Relaxed structures from a DFT study of the reaction Si-H + HCl → Si-Cl + H2 of one molecule with one Si-H bond in silicon-rich hydrogenated amorphous silicon nitride (SiN:H) with 13% H (modelled as Si52N56H16)

They can include metastable forms, forms that only their symmetry keeps from distorting, and reference structures, such as a clean host or a free molecule. Many lattices were held, and may come from another functional. Learned potentials proposed many of the starting structures, and made any amorphous part.

A cell of the film with the gas or its products, at a minimum along the reaction's path (1 Cl, 17 H, 56 N and 52 Si atoms), relaxed in r2SCAN+rVV10:
126
Lattice="10.9977 -0.0205 -0.093 -0.0211 11.4647 -0.0557 -0.0921 -0.0551 11.6884" pbc="T T T"
N 9.801 7.178 -0.117
N 7.174 10.751 -0.048
Si 2.011 4.704 0.105
N 1.136 1.142 0.23
N 2.947 8.411 0.242
Si 5.102 3.735 0.31
Si 8.802 11.112 0.351
Si 5.796 11.377 0.792
N 8.808 1.371 0.864
Si 7.382 5.644 0.876
Si 8.764 8.177 0.938
Si 4.522 8.554 0.935
Si 7.705 2.765 0.975
N 8.602 4.282 1.044
H 4.369 2.71 1.096
Si 1.5 8.292 1.205
N 0.917 9.944 1.179
N 5.717 5.119 1.274
N 2.995 4.789 1.631
N 9.251 9.788 1.554
N 4.844 10.143 1.596
Si 1.049 1.551 1.912
N 7.954 6.955 1.962
N 0.717 3.296 2.071
Si 10.102 4.113 2.112
Si 4.405 5.755 2.188
N 4.281 7.498 2.318
Si 10.731 10.247 2.314
N 10.817 0.504 2.488
Si 9.368 1.333 2.525
N 6.833 2.602 2.513
Si 6.567 0.922 2.842
N 10.228 5.668 2.836
N 1.552 7.733 2.83
Si 2.149 3.916 2.912
Si 4.217 10.899 3.049
N 9.449 2.925 3.158
N 8.181 0.46 3.349
Si 8.633 6.23 3.396
Si 2.664 1.114 3.559
Si 3.121 8.076 3.553
H 10.946 9.604 3.616
Si 0.64 6.443 3.669
Si 7.87 3.273 3.763
N 7.504 4.941 3.885
N 4.552 5.404 3.86
N 3.012 2.782 4.014
N 1.739 5.169 3.955
N 3.488 9.661 3.999
N 5.473 0.308 4.058
H 6.659 8.269 4.47
Si 5.982 5.098 4.761
Si 3.128 5.649 4.811
N 8.923 7.144 4.858
Si 8.412 0.741 5.019
N 2.238 0.321 5.105
N 2.928 7.292 5.09
N 7.876 2.388 5.253
H 9.826 0.59 5.381
N 5.49 3.585 5.475
Si 3.036 10.322 5.542
Si 3.776 3.188 5.588
Si 10.491 6.563 5.564
Si 7.376 7.568 5.564
H 9.481 9.574 5.731
N 7.407 10.986 5.652
Si 5.811 0.05 5.769
H 10.908 10.645 5.949
H 10.168 5.16 5.963
N 6.398 6.226 6.026
H 0.638 2.145 6.175
N 3.205 4.715 6.181
Si 6.698 2.83 6.417
N 4.511 10.594 6.418
Si 1.783 1.272 6.504
Si 2.177 7.659 6.596
N 2.033 9.359 6.593
Si 8.396 10.017 6.598
N 6.068 1.355 6.906
N 3.229 2.15 6.884
N 0.533 7.155 6.962
N 7.581 8.548 6.957
Si 0.619 10.221 7.225
Si 3.876 5.305 7.642
Si 6.192 5.542 7.632
N 7.03 3.997 7.656
N 1.412 0.201 7.834
N 3.204 6.914 7.781
N 8.836 11.007 7.953
H 8.237 0.334 8.162
H 7.879 3.957 8.211
Si 4.551 10.477 8.194
N 10.65 9.285 8.302
Si 5.598 1.092 8.547
Si 6.874 8.314 8.475
Si 3.677 2.428 8.577
Si -0.021 7.607 8.564
N 5.205 8.889 8.638
H 9.745 6.795 8.708
N 3.474 4.111 8.852
N 6.782 6.64 8.911
Si 3.957 7.74 9.092
Si 2.488 11.386 9.105
Si 9.366 10.039 9.262
H 6.74 1.196 9.477
Cl 9.095 2.499 9.554
N 7.923 9.049 9.636
N 2.749 1.554 9.755
H 0.473 2.731 9.874
N 0.975 7.488 9.989
N 4.463 6.346 10.102
N 1.743 10.325 10.249
Si 2.281 8.651 10.319
Si 3.699 4.83 10.408
H 6.707 2.854 10.478
Si 6.104 6.58 10.604
H 9.315 1.98 10.735
H 9.177 6.987 10.707
Si 1.559 2.35 10.791
N 9.912 10.772 10.761
Si 7.178 9.041 11.218
N 5.717 8.157 11.448
Si 0.625 10.891 11.432
H 4.86 0.552 11.549
N 6.441 2.868 11.456
Si 0.396 6.741 11.5

A cell of the film with the gas or its products, at a minimum along the reaction's path (1 Cl, 17 H, 56 N and 52 Si atoms), relaxed in r2SCAN+rVV10:
126
Lattice="10.9977 -0.0205 -0.093 -0.0211 11.4647 -0.0557 -0.0921 -0.0551 11.6884" pbc="T T T"
N 7.241 10.781 -0.041
H 5.146 0.873 0.055
Si 2.04 4.758 0.083
N 1.209 1.171 0.228
N 3.018 8.47 0.226
Si 8.874 11.181 0.319
Si 5.14 3.831 0.353
N 8.845 1.401 0.9
Si 7.446 5.688 0.871
Si 8.843 8.227 0.913
Si 4.592 8.624 0.921
Si 5.93 11.436 0.856
Si 7.782 2.815 0.984
N 8.682 4.331 1.047
H 4.437 2.779 1.127
Si 1.572 8.341 1.188
N 0.984 9.989 1.159
N 5.768 5.217 1.287
N 9.319 9.843 1.526
N 3.05 4.85 1.607
N 4.909 10.217 1.583
Si 1.117 1.591 1.902
N 8.034 7.009 1.942
N 0.79 3.341 2.05
Si 10.174 4.155 2.107
Si 4.452 5.839 2.18
N 4.342 7.576 2.309
Si 10.795 10.294 2.294
N 10.891 0.549 2.489
Si 9.439 1.373 2.543
N 6.916 2.637 2.534
N 10.303 5.715 2.819
N 1.619 7.782 2.814
Si 6.686 0.947 2.873
Si 2.217 3.967 2.894
Si 4.285 10.958 3.042
N 9.528 2.974 3.169
N 8.287 0.503 3.419
Si 8.709 6.278 3.374
Si 2.731 1.166 3.544
Si 3.18 8.138 3.54
Si 0.71 6.493 3.65
H 0.012 9.657 3.682
Si 7.946 3.33 3.769
N 4.607 5.471 3.845
N 7.569 4.999 3.864
N 1.806 5.218 3.94
N 3.075 2.834 4.002
N 3.537 9.722 3.979
N 5.552 0.338 4.051
H 6.754 8.318 4.451
Si 6.044 5.164 4.734
Si 3.189 5.702 4.8
N 9.004 7.171 4.846
N 2.293 0.372 5.088
Si 8.496 0.828 5.077
N 2.996 7.346 5.072
N 7.949 2.47 5.279
N 5.543 3.66 5.448
H 9.902 0.675 5.47
Si 10.572 6.588 5.546
Si 7.461 7.605 5.546
H 9.483 9.579 5.548
Si 3.089 10.372 5.524
Si 3.831 3.242 5.577
N 7.474 11.098 5.732
Si 5.864 0.102 5.75
H 10.249 5.184 5.939
N 6.467 6.279 6.012
H -0.035 10.579 5.971
H 0.682 2.205 6.128
N 3.265 4.769 6.172
Si 6.733 2.905 6.398
N 4.575 10.628 6.384
Si 1.813 1.32 6.474
Si 8.5 10.034 6.527
Si 2.255 7.706 6.578
N 2.111 9.403 6.59
N 6.011 1.453 6.836
N 3.254 2.208 6.879
N 0.625 7.164 6.94
N 7.673 8.588 6.933
Si 0.654 10.224 7.195
Si 3.946 5.361 7.629
Si 6.264 5.601 7.622
N 7.086 4.049 7.654
N 1.412 0.236 7.783
N 3.28 6.966 7.763
N 9.103 10.985 7.838
H 8.59 0.375 7.992
Si 4.598 10.522 8.148
H 7.94 3.958 8.198
N 10.758 9.252 8.299
Si 6.945 8.376 8.447
Si 5.634 1.163 8.476
Si 3.682 2.504 8.569
Si 0.086 7.589 8.554
N 5.271 8.939 8.593
H 9.862 6.761 8.703
N 3.527 4.181 8.846
N 6.849 6.704 8.899
Si 2.515 -0.021 9.102
Si 4.031 7.789 9.071
Si 9.476 10.053 9.225
Cl 7.484 1.405 9.436
N 7.984 9.137 9.597
N 2.709 1.628 9.7
H 0.278 2.657 9.937
N 1.082 7.492 9.978
N 4.53 6.397 10.091
N 1.796 10.37 10.212
Si 2.351 8.697 10.301
Si 3.749 4.892 10.408
H 6.768 3.109 10.528
H 4.739 10.148 10.524
Si 6.171 6.63 10.597
H 9.245 6.998 10.701
N 9.984 10.815 10.727
Si 1.501 2.387 10.76
H 4.345 10.737 10.771
Si 7.257 9.089 11.196
N 5.793 8.205 11.436
Si 0.687 10.931 11.411
N 6.505 3.043 11.501
Si 0.474 6.781 11.492
N 9.792 7.176 11.547

A cell of the film after the reaction, with the volatile product taken out (1 Cl, 15 H, 56 N and 52 Si atoms), relaxed in r2SCAN+rVV10:
124
Lattice="10.9977 -0.0205 -0.093 -0.0211 11.4647 -0.0557 -0.0921 -0.0551 11.6884" pbc="T T T"
N 7.242 10.783 -0.041
Si 2.039 4.763 0.088
N 1.213 1.176 0.237
N 3.017 8.464 0.232
Si 8.873 11.183 0.314
Si 5.129 3.823 0.36
Si 5.878 11.428 0.789
N 8.844 1.409 0.881
Si 7.441 5.693 0.875
Si 8.84 8.229 0.912
Si 4.591 8.618 0.922
Si 7.776 2.817 0.97
N 8.674 4.335 1.036
H 4.425 2.767 1.132
Si 1.571 8.343 1.196
N 0.987 9.992 1.168
N 5.766 5.211 1.288
N 9.32 9.843 1.522
N 3.048 4.848 1.613
N 4.9 10.208 1.579
Si 1.111 1.593 1.912
N 8.032 7.011 1.945
N 0.787 3.343 2.056
Si 10.169 4.157 2.101
Si 4.451 5.836 2.184
N 4.342 7.572 2.313
Si 10.791 10.294 2.296
N 10.878 0.551 2.487
Si 9.424 1.374 2.524
N 6.902 2.65 2.518
Si 6.649 0.966 2.837
N 10.301 5.714 2.82
N 1.62 7.783 2.821
Si 2.214 3.967 2.901
Si 4.277 10.954 3.037
N 9.517 2.972 3.154
N 8.252 0.504 3.376
Si 8.709 6.279 3.377
Si 3.183 8.138 3.547
Si 2.727 1.165 3.554
Si 0.709 6.492 3.654
H 0.005 9.66 3.686
Si 7.938 3.33 3.756
N 4.607 5.469 3.848
N 7.568 4.999 3.865
N 1.806 5.218 3.946
N 5.545 0.339 4.04
N 3.075 2.834 4.009
N 3.549 9.72 3.992
H 6.755 8.319 4.452
Si 6.044 5.165 4.737
Si 3.189 5.703 4.804
N 9.004 7.172 4.849
Si 8.482 0.814 5.037
N 2.304 0.372 5.102
N 2.998 7.346 5.077
N 7.947 2.459 5.259
H 9.896 0.655 5.404
N 5.547 3.66 5.449
Si 7.461 7.607 5.547
Si 3.102 10.373 5.539
Si 3.835 3.245 5.582
Si 10.574 6.59 5.551
H 9.505 9.579 5.564
Si 5.868 0.101 5.746
N 7.476 11.083 5.709
H 10.249 5.188 5.947
N 6.468 6.281 6.013
H -0.022 10.615 5.999
H 0.688 2.191 6.155
N 3.27 4.773 6.178
Si 6.744 2.903 6.389
N 4.582 10.639 6.409
Si 1.83 1.317 6.494
Si 8.505 10.037 6.526
Si 2.261 7.707 6.586
N 2.119 9.404 6.598
N 6.031 1.449 6.834
N 3.268 2.213 6.888
N 0.63 7.167 6.946
N 7.675 8.591 6.935
Si 0.674 10.235 7.212
N 7.099 4.05 7.642
Si 3.954 5.366 7.634
Si 6.271 5.6 7.622
N 1.45 0.233 7.809
N 3.294 6.975 7.769
N 9.099 10.989 7.838
H 8.587 0.38 7.991
H 7.945 3.954 8.198
Si 4.628 10.529 8.182
N 10.769 9.263 8.306
Si 5.657 1.174 8.479
Si 6.957 8.376 8.453
Si 3.696 2.511 8.577
Si 0.089 7.597 8.559
N 5.286 8.95 8.626
H 9.862 6.775 8.705
N 3.533 4.187 8.851
N 6.853 6.704 8.902
Si 2.548 -0.015 9.138
Si 4.038 7.797 9.084
Si 9.482 10.06 9.226
Cl 7.515 1.434 9.426
N 7.996 9.136 9.6
N 2.729 1.641 9.717
H 0.29 2.657 9.939
N 1.083 7.499 9.984
N 4.532 6.4 10.098
N 1.818 10.375 10.235
Si 2.357 8.699 10.309
Si 3.75 4.895 10.415
H 6.736 3.087 10.524
Si 6.172 6.636 10.601
H 9.245 7 10.701
N 9.992 10.819 10.728
Si 1.509 2.392 10.769
Si 7.255 9.093 11.195
N 5.788 8.214 11.435
Si 0.694 10.937 11.421
H 4.961 0.631 11.546
N 6.482 3.017 11.499
Si 0.472 6.786 11.496
N 9.79 7.177 11.549
